First-principles data

## LaAlO3 (amorphous), reaction La-O + NH3 → La-NH2 + H-O of one molecule with one La-O bond, one representative site: d(La–O) = 2.59 Å, attacked La neighbors 7 O, leaving O neighbors 1 Al + 3 La, ∠La–O–X = 92°, 99°, 102° from this bond
rev-vdW-DF2 on r2SCAN+rVV10 geometries results
remark: barely checked against measurements; a learned potential made the glass; other bonds change too; probably about 0.2 eV too low, to judge by coupled cluster on molecules; the search is unsure in glasses with a metal; a higher saddle may lie on the way
TS energy (relative to the isolated molecule and bare glass): 1.96 eV
barrier to reaction from the molecule's energetically most favourable state beside the bond: 1.55 eV

## the Σ5 (001) twist grain boundary in bcc Nb
PBEsol + Landauer transport results
remark: the same calculation in r2SCAN missed its lab check
area-specific resistance: 0.661 fΩ m²
mean electron reflectivity: 56.3 %
Landauer conductance divided by cross-sectional area: 0.8509 ×10¹⁵ S/m²

## low-density amorphous InGaZnO4 (4.75 g/cm³), O atom (bonded to 1 In, 1 Ga and 1 Zn; 3.02 Å from the defect) at an O vacancy (charge +2; the missing O was bonded to 1 In and 2 Ga; nearest metals In at 2.5 Å, Ga at 2.6 Å, Ga at 2.8 Å, Zn at 3.3 Å and Zn at 3.3 Å)
HSE06 on r2SCAN geometries results
remark: such values missed their lab check; a learned potential made the glass
¹⁷O C_Q: 4.97 MHz

## amorphous SiC:H dielectric whose H atomic fraction is 42% (represented by Si40C44H60), reaction Si-H + HF → Si-F + H2 of one molecule with one Si-H bond, one representative 1.49 Å bond, attacked Si coordinated by 2 H and 2 C, leaving H by 1 Si
rev-vdW-DF2 on r2SCAN+rVV10 geometries results
remark: the same calculation in r2SCAN+rVV10 missed its lab check on reaction energies; the glass is a bond-switching model
ΔE_rxn (vs. free molecule + empty glass, by-product removed to the gas phase, negative = favourable): -1.21 eV

## the gas-phase reaction Al(NEtMe)3 + H2S → Al(NEtMe)2(SH) + HNEtMe
ωB97M(2)//PBE0-D3(BJ) results
remark: not checked against measurements
ΔH(298 K) of reaction: -32.4 kJ/mol

## amorphous multicomponent oxide with In, Ga and Zn cations in a mole ratio of 5:1:6, O atom (bonded to 2 In and 1 Ga; 2.87 Å from the defect) at an O vacancy holding two H (charge +2; as one H on metal and a hydroxyl; the missing O was bonded to 1 In, 1 Ga and 1 Zn; nearest metals Zn at 1.7 Å, Ga at 2.0 Å, In at 2.8 Å, Zn at 3.3 Å and Zn at 3.3 Å)
LAK on r2SCAN geometries results
remark: such values missed their lab check; a learned potential made the glass
¹⁷O C_Q: 4.07 MHz

## amorphous SiO2 with 4.1 OH per nm², reaction O-H* + MoCl5 → O-MoCl4* + HCl at a full inhibitor layer of 2,2,6,6-tetramethyl-3,5-heptanedione (enol) (bound by Hthd + OH* → C11H19O2* + H2O; 1.4 per nm²), less one molecule per cell,, 1.45 nm² cell
rev-vdW-DF2//r2SCAN+rVV10 results
remark: not checked against measurements; one patch of a glass that a learned potential made; the slab has a lower form
net reaction energy with reactants and products at infinite separation: -0.13 eV

## bare Ru(0001), reaction [C2H3O2]* + RuCpEt(CO)2 → [C2H3O2]Ru(C5H5)Et(CO)* + CO (RuCpEt(CO)2 = dicarbonyl(cyclopentadienyl)(ethyl)ruthenium) at a full inhibitor layer of acetic acid (bound by AcOH → C2H3O2* + ½ H2; 7.6 per nm²), less one molecule per cell,, 1.57 nm² cell, gas at 10 Pa
transition-state theory on optB88-vdW//r2SCAN+rVV10 results
remark: not checked against measurements; from a constrained structure, not a true saddle; the final products' energy is unknown; with estimated vibrations
log10 of the net rate per site in s⁻¹ at 150 °C, ignoring competing reactions: -29.1
log10 of the net rate per site in s⁻¹ at 250 °C, ignoring competing reactions: -24.1
log10 of the net rate per site in s⁻¹ at 350 °C, ignoring competing reactions: -20.7

## GaN in P63mc, substitutional Ge on the Ga site at a pure-screw threading dislocation (b = c), Burgers vector b = [0001], ξ ∥ [0001], most stable core structure found, defect spacing of 10.4 Å along the dislocation line
dielectric-dependent r2SCAN hybrid on r2SCAN geometries results
remark: the same calculation in r2SCAN missed its lab check in Si
defect–dislocation interaction energy at defect charge q = +1, with attraction counted as positive: 0.88 eV

## CH4N2S binding to [Cu(H2O)6]²⁺ in water (giving [Cu(CH4N2S)(H2O)5]²⁺ + H2O), ligand, in any protonation state: thiourea
r2SCAN-D4/SMD//B3LYP-D4 with 12 explicit outer waters results
remark: the same calculation in ωB97M-V/SMD missed its lab check; the method's mean absolute error on like measurements is 1.9 log units; a structure keeps a stray imaginary mode
log stability constant (log₁₀ K) at 25 °C: 4.6

## Cu in Fm-3m, pair of substitutional Ru and F atoms on the Cu sublattice, supercell, N_sites = 108
r²SCAN results
remark: this method missed its lab check on indium's pairs in Cu and Ag
E_bind for the most energetically favourable geometry found (positive if bound): 0.036 eV

## gas-phase release of a singly charged hydrogen cation from Si(O)H2⁺ to form Si(O)H
ωB97M-V//ωB97X-D3(BJ) results
remark: not checked against measurements; the ion is at best metastable
dissociation energy D_0: 6.52 eV

## monoclinic HfO2 in P21/c, B at an interstitial site, total spin moment of 1 μB in the 0 charge state and 0 μB in the -1 charge state
HSE results
remark: one charge is never the lowest (negative U); such values missed their lab check
E(q = 0, Req of q = -1) − E(q = 0, Req of q = 0): 1.55 eV
E(q = -1, Req of q = 0) − E(q = -1, Req of q = -1): 1.18 eV

## gas-phase reaction SiH3(OEt) → SiH2 + EtOH
transition-state theory on r2SCAN-D4//PBE0-D3(BJ) results
remark: not checked against measurements; the saddle lies below the separated products
log10(k∞/s⁻¹) at 200 °C: -19.8
log10(k∞/s⁻¹) at 300 °C: -14.0
log10(k∞/s⁻¹) at 400 °C: -9.8

## gas-phase reaction SiCl(OiPr)3 → Si(OiPr)3 + Cl
ωB97M-V//PBE0-D3(BJ) results
BDE_298: 517.3 kJ/mol
G(products) − G(reactants) at 298 K and 1 bar: 473 kJ/mol
G(products) − G(reactants) at 500 K and 1 bar: 442 kJ/mol
G(products) − G(reactants) at 700 K and 1 bar: 411 kJ/mol

## a-La2Si2O7
r2SCAN+rVV10 results
remark: a learned potential made the glass
density (ρ): 4.71 g/cm^3